DFT results

Calculations on LiSScSe [R3m] with PBEsol yield a formation energy of -1.67 eV/atom. With OFR2, we obtain for GaLa2Rh [Amm2] a formation energy of -0.68 eV/atom. Calculations on CoPTi4 [I422] with r²SCAN yield a formation energy of -0.65 eV/atom. Calculations on Cs2O3Pb2 [I213] with LDA yield a formation energy of -1.50 eV/atom. With PBEsol, we obtain for Co4Cr3Zn [R-3m] a formation energy of 0.12 eV/atom. With LDA, we obtain for In4GaAs2P3 [R3m] a formation energy of -0.22 eV/atom. With r²SCAN+D3(BJ), we obtain for Cl4NaOTa [C2] a formation energy of -2.08 eV/atom. With HSE06, we obtain for CGe3 [R3m] (remark: doubtful: it includes the strain energy of another functional's geometry) a formation energy of 0.60 eV/atom. With r²SCAN+D3(BJ), we obtain for Na2YGaS4 [I-4] (remark: doubtful: it relaxed to a cell whose proportions differ from the given one's by over 8%) a formation energy of -1.54 eV/atom. In experiments on O4TiZn2 (Fd-3m), the formation enthalpy is -393.1 kcal/mol (298 K). With r²SCAN+rVV10, we obtain for O4TiZn2 [P-3m1] a formation energy of -2.24 eV/atom. With LDA, we obtain for BiLaMg2O6 [R-3] (remark: doubtful: it includes the strain energy of another functional's geometry) a formation energy of -2.48 eV/atom. Calculations on Hf4SbAs3Bi4 [I4mm] with r²SCAN yield a formation energy of -0.23 eV/atom. With SCAN, we obtain for As3PRh6 [Fmm2] (remark: doubtful: it includes the strain energy of another functional's geometry) a formation energy of -0.59 eV/atom. With BLYP, we obtain for Cl6InK3 [R-3] a formation energy of -1.72 eV/atom. Calculations on Ca2LaTaO6 [C2/m] with LDA yield a formation energy of -3.47 eV/atom. Calculations on Co2Ir2Sb4Se3Te [P1] with PET-OMat-S (machine-learned potential) yield a formation energy of -0.34 eV/atom. With PBEsol, we obtain for BaSnTe2 [R-3m] a formation energy of -0.98 eV/atom. With PBEsol, we obtain for Al5As3P2 [I-4m2] a formation energy of -0.48 eV/atom. With LAK, we obtain for Y6LuScO2 [Fm-3m] a formation energy of -1.16 eV/atom. With r²SCAN, we obtain for HfK2O6Ru [Fm-3m] a formation energy of -2.20 eV/atom. Calculations on Rb6Au2IBr3 [C2] with LDA (remark: doubtful: it includes the strain energy of another functional's geometry) yield a formation energy of -1.32 eV/atom. With HSE06, we obtain for IrNiPtTa [Pmmm] a formation energy of -0.65 eV/atom. With r²SCAN+rVV10, we obtain for CaGaNiSr [R3m] a formation energy of -0.29 eV/atom. With PET-OMat-S (machine-learned potential), we obtain for GaNV2Zr [Cmcm] a formation energy of -0.77 eV/atom.